Computed values

amorphous InGaZnO4 quenched at 270 K/ps, O atom (bonded to 3 In and 1 Ga; 3.26 Å from the defect) at interstitial H (charge -1; as a hydroxyl; nearest metals Ga at 2.5 Å, Zn at 2.6 Å, Zn at 2.7 Å, In at 2.7 Å and Zn at 2.8 Å)
functional: HSE06 on r2SCAN geometries
remark: such values missed their lab check; a learned potential made the glass; it may ionize in a larger cell; metals trap two of the electrons, and in HSE06 such forms are almost never as stable as charge +1; includes a lasting rearrangement of the glass
¹⁷O C_Q: 3.24 MHz